First-principles data

Q: What does r2SCAN molecular dynamics give for one impact of a neutral 50 eV Ar atom on structurally rearranged model of a-Si3N4 with F and NH species (incident 30° off normal, on a line 1.59 Å from H 1.0 Å below the top and 1.66 Å from N 1.8 Å below the top, slab at 0 K) (remark: one trajectory, not a mean; a learned potential made the glass)?
A: The max. recoil KE of any F slab atom is 0.58 eV and the max. recoil KE of any H slab atom is 1.16 eV.